Q: What does r2SCAN give for Ta<sub>2</sub>NiAl<sub>3</sub> (space group P6<sub>3</sub>/mmc)?
A: The cell volume per atom is 14.6 Å³ per atom.

Task: estimate the QSGW with the vertex result for rutile GeO2 (space group P42/mnm).
Answer: E<sub>g</sub> (QSGW with vertex corrections) 5.19 eV and minimum direct band gap from QSGW with vertex corrections 5.19 eV
Measurements on GeO2 (P42/mnm) find an optical gap of 5.35 eV (rutile, direct-allowed transition) and a band gap of 4.68 eV (rutile).

Task: estimate the HSE06 result for Gd<sub>2</sub>AlO<sub>3</sub>N (space group I4mm).
Answer: computed bandgap 2.26 eV

Q: What does r2SCAN+rVV10 give for a (103)-oriented surface of ordered Mg<sub>0.5</sub>Zn<sub>0.5</sub>SnAs<sub>2</sub> (space group I-4)?
A: The specific surface energy is 0.85 J m-2.

Q: What does r2SCAN give for BiMg<sub>2</sub>ScO<sub>6</sub> (space group R3)?
A: The cell volume per atom is 11.6 Å³ per atom.

Q: What does a learned potential give for Fe<sub>3</sub>NiAl<sub>4</sub> (space group P4/mmm) (pair: Fe Ni)?
A: The ML-potential energy change for the most favourable interchange of two atoms (ML-relaxed cells, not DFT-relaxed) is -0.14 eV and the MLIP energy of the most stable alternative ordering relative to the crystal (smallest cells, or any cell if clearly below the crystal, relaxed with the MLIP but not DFT) is -12 meV atom⁻¹.

Q: What does r2SCAN give for a (21-30)-oriented surface of CsSnP (space group P6<sub>3</sub>mc)?
A: The specific surface energy is 0.35 J m-2.

Task: estimate the r2SCAN+rVV10 result for Lu<sub>2</sub>HfSnS<sub>6</sub> (space group Pmc2<sub>1</sub>).
Answer: cell volume per atom 22.8 Å³ per atom

Q: What does r2SCAN+rVV10 give for Cs<sub>2</sub>AgScF<sub>6</sub> (space group Fm-3m)?
A: The magnetic moment is 0.00 Bohr magnetons per atom.

Q: What does HSE06 give for TiTa<sub>2</sub>O<sub>7</sub> (space group P-1)?
A: The cell volume per atom is 13.2 Å³ per atom.

Q: What does r2SCAN+U give for Ni4SiO6 (space group Pmma)?
A: The elastic shear modulus is 97 GPa and the Young's modulus of elasticity is 248 GPa.

Task: estimate the r2SCAN result for In5As4P (space group R3m).
Answer: E<sub>form</sub> -0.38 eV atom⁻¹